Calculations on H_i defect in amorphous In-Ge oxide, cation ratio In:Ge = 5:1 (averaged over samples) with DFT-HSE06 (remark: a learned potential made the glass; not checked against measurements; the RPA puts such levels lower in energy) yield a +1/-1 charge-state transition level measured downward from the CBM (each charge at its preferred site, non-hydride configurations excluded at -1) of -1.23 eV. Calculations on amorphous indium gallium zinc oxide (In:Ga:Zn = 5:1:6 in atomic ratio) with interstitial oxygen (site that relaxes to a peroxide ion in charge state 0, with one O bonded to two Zn at 1.97 and 1.99 Å and the second O to two In at 2.15 and 2.24 Å) with DD-PBE0 (remark: a learned potential made the glass; not checked against measurements, and a related check on crystals missed; one site in one model; includes a lasting rearrangement of the glass) yield a (2-/0) defect level below the bottom of the conduction band of 0.93 eV. Calculations on the Cl-for-O substitution in amorphous In-Zn oxide with 1 In to every 2 Zn (at an O site with original Zn–O bonds of 1.96 and 2.03 Å and In–O bonds of 2.06 and 2.46 Å) with HISS (remark: a learned potential made the glass; not checked against measurements; one site in one model; one of its charges may have a lower form; the ion has left its site, so it's more like an interstitial near a neutral vacancy; includes a lasting rearrangement of the glass) yield a (-/+) defect level below the bottom of the conduction band of -0.19 eV. Calculations on the Al interstitial in rhombohedral BaTiO₃ (R3m) with DFT-HSE06 (remark: a lower state may be missing; the host's gap is unsure; this method missed its lab check) yield a (2+/3+) defect level below the bottom of the conduction band of 0.81 eV. With r²SCAN+rVV10+SOC, we obtain for Bi_B–V_N complex in free-standing monolayer h-BN (remark: the conduction band edge is a weakly bound state; such values missed their lab check) a (0/+) defect level below the bottom of the conduction band of 4.01 eV and a (-/0) defect level below the bottom of the conduction band of 1.91 eV. Calculations on the N-for-O substitution in amorphous Ga-Zn oxide with 1 Ga to every 2 Zn (on a threefold-coordinated O site with Ga (1.86, 1.88 Å) and Zn (1.96 Å) neighbors in the pristine host) with DFT-r2SCAN (remark: a learned potential made the glass; not checked against measurements, and a related check on crystals missed; the RPA puts such levels lower in energy; one site in one model) yield a (-/+) defect level below the bottom of the conduction band of 1.15 eV. With DD-PBE0, we obtain for amorphous indium gallium magnesium oxide (In:Ga:Mg = 1:1:1 in atomic ratio) with interstitial hydrogen (154-atom cell, configuration 6) (remark: a learned potential made the glass; not checked against measurements) a +1/-1 charge-state transition level measured downward from the CBM (each charge at its preferred site, non-hydride configurations excluded at -1) of 0.04 eV and a depth of the thermodynamic transition level ε(+1/-1) below the CBM, using the most stable site for each charge of 0.55 eV. With HSE06 (relaxed in HSE06), we obtain for the N-for-O substitution in amorphous In-Ga oxide with 1 In to every 5 Ga (averaged over sites) (remark: a learned potential made the glass; not checked against measurements, and a related check on crystals missed) a (0/+) defect level below the bottom of the conduction band of 1.30 eV, a (-/0) defect level below the bottom of the conduction band of 1.17 eV, a (-/+) defect level above the top of the valence band of 1.95 eV, a (0/+) defect level above the top of the valence band of 1.88 eV and a (-/0) defect level above the top of the valence band of 2.01 eV. Calculations on amorphous indium gallium zinc oxide (In:Ga:Zn = 4:1:1 in atomic ratio) with interstitial oxygen (where the defect of charge 0 is a peroxide species, first O coordinated to Zn at 2.01 Å and In at 2.21 and 2.65 Å, second to In at 2.20 and 2.26 Å) with DFT-r2SCAN (remark: a learned potential made the glass; not checked against measurements, and a related check on crystals missed; the RPA puts such levels lower in energy; one site in one model; includes a lasting rearrangement of the glass) yield a (2-/0) defect level below the bottom of the conduction band of 0.29 eV. Calculations on V_O containing one H in a-SnO₂ (averaged over sites) with HSE06 (relaxed in HSE06) (remark: a learned potential made the glass; not checked against measurements; the RPA puts such levels lower in energy; some of its traps are shallow in r2SCAN, and may ionise in a larger cell; at some sites another trap is over 1 eV lower) yield a (-/+) defect level below the bottom of the conduction band of -0.83 eV and a (+1/-1) charge transition level below the conduction band minimum, after any downhill hop in each charge state of -1.30 eV. With DFT-r2SCAN, we obtain for O_i defect in amorphous Ga-Zn oxide, cation ratio Ga:Zn = 5:1 (site whose charge-0 minimum is a peroxide ion, with an Ga neighbour at 1.89 Å for one O and Ga neighbours at 1.93 and 1.96 Å for its partner O) (remark: a learned potential made the glass; not checked against measurements, and a related check on crystals missed; a single hole may be bound too weakly; one site in one model; a lower form of another sort isn't counted) a (-/0) defect level below the bottom of the conduction band of 0.84 eV, a (2-/-) defect level below the bottom of the conduction band of 1.73 eV and a (2-/-) defect level above the top of the valence band of 0.44 eV. With HSE06 (relaxed in HSE06), we obtain for an O vacancy in amorphous In-Sn-Zn oxide (In:Sn:Zn = 3:1:2) (mean over sites) (remark: a learned potential made the glass; not checked against measurements; the RPA puts such levels lower in energy; some of its traps are shallow in r2SCAN, and may ionise in a larger cell; leaves out sites that trap nothing; at some sites another trap is over 1 eV lower) a (0/2+) defect level below the bottom of the conduction band of -0.47 eV and a (+2/0) charge transition level below the conduction band minimum, after any downhill hop in each charge state of -0.54 eV. Calculations on a single F-for-O substitution in an amorphous InGaZnO₄ model obtained by cooling at 270 K ps⁻¹ (O site originally coordinated by Ga (1.80 Å) and two In (2.16 and 2.17 Å)) with HISS (remark: a learned potential made the glass; not checked against measurements; one site in one model; one of its charges may have a lower form; includes a lasting rearrangement of the glass) yield a (-/+) defect level below the bottom of the conduction band of -0.21 eV. Calculations on O_i defect in amorphous In-Zn oxide, cation ratio In:Zn = 2:1 (at a site where it rests at charge 0 as a peroxide ion, with O bonded to In at 2.16 Å, In at 2.36 Å, In at 2.43 Å, In at 2.57 Å, and O bonded to In at 2.20 Å, In at 2.31 Å) with HISS (remark: a learned potential made the glass; not checked against measurements, and a related check on crystals missed; one site in one model; includes a lasting rearrangement of the glass) yield a (2-/0) defect level below the bottom of the conduction band of 0.99 eV and a (2-/0) defect level above the top of the valence band of 1.78 eV. Calculations on O_i defect in amorphous In-Zn oxide, cation ratio In:Zn = 5:1 (site whose q = 0 optimized structure is a peroxide, cation distances 2.26 and 2.33 Å (both In) for one O, 2.06 Å (Zn), 2.29 Å (In) and 2.36 Å (In) for the other) with DFT-HSE06 (remark: a learned potential made the glass; not checked against measurements, and a related check on crystals missed; a single hole may be bound too weakly; one site in one model; includes a lasting rearrangement of the glass; a lower form of another sort isn't counted) yield a (2-/-) defect level below the bottom of the conduction band of 0.94 eV and a (2-/-) defect level above the top of the valence band of 0.82 eV. With DFT-HSE06, we obtain for O_i defect in amorphous In-Ga oxide, cation ratio In:Ga = 1:1 (where, in charge state 0, a peroxide bond joins an O lying 1.94 Å from Ga and 2.27 Å from In to an O lying 1.89 and 2.07 Å from two Ga atoms) (remark: a learned potential made the glass; not checked against measurements, and a related check on crystals missed; the RPA puts such levels lower in energy; one site in one model) a (2-/0) defect level below the bottom of the conduction band of 0.62 eV.